Calculated properties

* SmTiO3 (space group Pnma): HSE (remark: 4f levels left out) theoretical E_g^dir 2.03 eV
* YScBrCl2 (space group C2/m): HSE theoretical E_g^dir 1.29 eV, theoretical E_gap with SO coupling 1.14 eV
* KF·4H2O (space group P21/c): HSE theoretical E_g^dir 7.29 eV, theoretical E_gap with SO coupling 7.26 eV
* TlZnScF6 (space group Imma): HSE theoretical E_g^dir 6.04 eV, theoretical E_gap with SO coupling 5.76 eV, theoretical lowest direct bandgap including spin-orbit interaction 5.76 eV
* C14H12F2N4O4 (space group Cc): HSE theoretical E_g^dir 4.47 eV, theoretical E_gap with SO coupling 4.47 eV
* C9H14N2O2S2 (space group P-1): r²SCAN+rVV10 theoretical E_g^dir 2.71 eV
* La5Ir2O12 (space group C2/m): HSE theoretical E_g^dir 0.83 eV
* Na2HgS2 (space group Pbca): r²SCAN theoretical E_g^dir 2.72 eV, theoretical E_gap with SO coupling 2.67 eV
* BaNiC2 (space group Amm2): r²SCAN theoretical E_g^dir 0.50 eV
* LaYTi2O6 (space group Pmc21): HSE theoretical E_g^dir 2.19 eV
* MgSb2O2(PO4)2 (space group P1): HSE theoretical E_g^dir 4.06 eV, theoretical E_gap with SO coupling 3.90 eV, theoretical lowest direct bandgap including spin-orbit interaction 4.05 eV
* Sr2RhRuO6 (space group R-3): HSE theoretical E_g^dir 1.44 eV
* Li2PaTaO6 (space group P21/c): HSE theoretical E_g^dir 4.89 eV, theoretical E_gap with SO coupling 4.74 eV, theoretical lowest direct bandgap including spin-orbit interaction 4.74 eV
* ordered HgTe0.25S0.75 (space group Pmn21): GW (G₀W₀@HSE06) theoretical E_g^dir 0.32 eV, quasiparticle residue at the top of the valence band 0.72, quasiparticle weight at the conduction band minimum 0.75
* CaHgBr2 (space group R-3m): r²SCAN+rVV10 theoretical E_g^dir 3.62 eV, theoretical E_gap with SO coupling 3.37 eV
* K2PtO2 (space group Immm): HSE theoretical E_g^dir 3.70 eV, theoretical E_gap with SO coupling 3.58 eV, theoretical lowest direct bandgap including spin-orbit interaction 3.72 eV
* ordered Rb0.25K0.75NO3 (space group R32): r²SCAN theoretical E_g^dir 3.72 eV
* FrZnF4 (space group I4/mcm): HSE theoretical E_g^dir 1.88 eV, theoretical E_gap with SO coupling 1.83 eV
* BaEu(OH)2Cl2 (space group P3m1): r²SCAN theoretical E_g^dir 0.66 eV
* LiWP2O7 (space group P21): HSE theoretical E_g^dir 3.70 eV
* TlInBrCl (space group R3m): r²SCAN+rVV10 theoretical E_g^dir 1.96 eV, theoretical E_gap with SO coupling 1.64 eV
* SrNpO2(SeO3)2 (space group P-1): HSE theoretical E_g^dir 3.18 eV
* Mg2AlPaS6 (space group R3): r²SCAN theoretical E_g^dir 2.07 eV, theoretical E_gap with SO coupling 1.78 eV
* C9H8INO2S (space group P-1): r²SCAN+rVV10 theoretical E_g^dir 3.05 eV, theoretical E_gap with SO coupling 2.87 eV